Calculated properties

[G0W0 with spin-orbit coupling] Cd4BeTe5 [I-4]: computed bandgap energy = 1.96 eV